DFT results

[r²SCAN] Ce3GeO8 [I-42m]: ab-plane effective electron mass = 39 m0
[r2SCAN+rVV10] rhombohedral cesium potassium aluminum chloride CsKAl2Cl8 [No. 148]: ab-plane effective electron mass = 0.44 m0, c-axis electron effective mass = 0.46 m0
[r2SCAN+rVV10] orthorhombic barium strontium magnesium selenide BaSrMgSe3 [No. 62]: effective electron mass in the b direction = 0.33 m0, electron effective mass along [100] = 0.57 m0, c-axis electron effective mass = 0.75 m0
[r²SCAN] tetragonal barium calcium titanium nitride BaCaTi2N4 [No. 99]: ab-plane effective electron mass = 0.22 m0
[r2SCAN+rVV10] orthorhombic cesium gold neptunium sulfide CsAuNpS3 [No. 63]: electron effective mass along [100] = 1.8 m0, c-axis electron effective mass = 6.5 m0
[r²SCAN] triclinic calcium molybdenum nitride Ca2MoN3 [No. 2]: electron effective mass m* along a direction tilted 26° from the reciprocal axis b* = 0.86 m0, me* at 13° from [1−11] = 1.0 m0, me* at 20° from [11−1] = 1.4 m0
[r²SCAN] orthorhombic terbium rhenium oxide Tb3ReO7 [No. 38]: c-axis electron effective mass = 13 m0, effective electron mass in the b direction = 26 m0, electron effective mass along [100] = 44 m0
[r2SCAN+rVV10] tetragonal AgXe2F10P [No. 140]: ab-plane effective electron mass = 1.6 m0, c-axis electron effective mass = 3.1 m0
[r2SCAN+rVV10] tetragonal MgK2SiTe4 [No. 121]: ab-plane effective electron mass = 0.40 m0, c-axis electron effective mass = 0.42 m0
[r²SCAN] rhombohedral SrZrB2O6 [No. 148]: ab-plane effective electron mass = 2.0 m0, c-axis electron effective mass = 3.6 m0
[r²SCAN] rhombohedral neodymium iridium hydride NdIrH6 [No. 166]: ab-plane effective electron mass = 0.62 m0, c-axis electron effective mass = 0.85 m0
[r2SCAN+rVV10] tetragonal RbAlN4H8 [No. 85]: ab-plane effective electron mass = 0.42 m0, c-axis electron effective mass = 0.45 m0